compound  case  functional  remark  lower limit of log10 of the uptake rate on Cu(111) over that on SiO2 (150 °C)  lower limit of log10 of the uptake rate on Cu(111) over that on SiO2 (250 °C)  upper limit of log10 of the uptake rate on Cu(111) over that on SiO2 (150 °C)  upper limit of log10 of the uptake rate on Cu(111) over that on SiO2 (250 °C)
bare copper(111) versus amorphous SiO₂, OH coverage 4.1 nm⁻²  initial uptake of HfCl4 after the inhibitor (dimethylamino)trimethylsilane (100 Pa; a layer with a one-molecule gap in each cell wherever it stays), precursor pressure of 10 Pa  transition-state theory on r2SCAN+rVV10 (no better than guessing on published processes)  this method missed its lab check on sticking probabilities; first steps on ideal surfaces, not a film's selectivity; one patch of a glass that a learned potential made; the limits are for a further step that takes 1 s or no time; the slab has a lower form; this approach missed its lab check on selectivity; uptake on SiO2 may be too high  -1.5  -3.5  1.5  2.0